First-principles data

Formula	Space group	Method	Result
V12PtSi3	Pmmm	r²SCAN	nearest-neighbour V–V distance 2.29 angstrom; nearest-neighbour V–Si distance 2.60 angstrom; nearest-neighbour V–Pt distance 2.62 angstrom
calcium lanthanum cobalt phosphide (CaLa3Co8P8)	P4/mmm, No. 123	r²SCAN	nearest-neighbour Co–P distance 2.20 angstrom; nearest-neighbour Ca–P distance 2.99 angstrom; nearest-neighbour La–P distance 3.15 angstrom
C8H20I4N2O2Pb	C2/c, No. 15	r2SCAN+rVV10	nearest-neighbour N–H distance 1.03 angstrom; nearest-neighbour H–C distance 1.09 angstrom; nearest-neighbour C–O distance 1.42 angstrom; nearest-neighbour H–I distance 2.64 angstrom; nearest-neighbour Pb–I distance 3.19 angstrom
SrPtAl3 intermetallic	I4mm, No. 107	r²SCAN	nearest-neighbour Pt–Al distance 2.51 angstrom; nearest-neighbour Sr–Al distance 3.27 angstrom
barium copper manganese oxide (BaCu3Mn4O12)	Im-3, No. 204	r2SCAN+U	nearest-neighbour Cu–O distance 1.91 angstrom; nearest-neighbour Mn–O distance 1.97 angstrom; nearest-neighbour Ba–O distance 2.68 angstrom
copper telluride (CuTe)	C2/m, No. 12	r²SCAN	nearest-neighbour Cu–Te distance 2.59 angstrom
sodium chromium titanium selenide (Na2CrTi2Se6)	P-1, No. 2	r²SCAN	nearest-neighbour Cr–Se distance 2.55 angstrom; nearest-neighbour Ti–Se distance 2.55 angstrom; nearest-neighbour Na–Se distance 2.94 angstrom
C10H11Br3N4NiO	P-1, No. 2	r2SCAN+rVV10	nearest-neighbour O–H distance 0.98 angstrom; nearest-neighbour N–H distance 1.04 angstrom; nearest-neighbour C–H distance 1.08 angstrom; nearest-neighbour C–N distance 1.28 angstrom; nearest-neighbour C–Br distance 1.85 angstrom; nearest-neighbour Ni–N distance 2.00 angstrom
rubidium calcium ytterbium antimonide (Rb2CaYbSb2)	P-4m2, No. 115	r2SCAN+rVV10	nearest-neighbour Ca–Sb distance 3.14 angstrom; nearest-neighbour Yb–Sb distance 3.14 angstrom; nearest-neighbour Rb–Sb distance 3.71 angstrom
Eu2 O11 Te4	C2/c, No. 15	r²SCAN	nearest-neighbour Te–O distance 1.84 angstrom; nearest-neighbour Eu–O distance 2.33 angstrom
Cr3Rh4Ir	I4/mmm	r²SCAN	nearest-neighbour Cr–Rh distance 2.65 angstrom; nearest-neighbour Rh–Ir distance 2.68 angstrom
Mg8AgAu2 intermetallic	Immm, No. 71	r²SCAN	nearest-neighbour Mg–Au distance 2.81 angstrom; nearest-neighbour Mg–Mg distance 2.89 angstrom; nearest-neighbour Mg–Ag distance 2.92 angstrom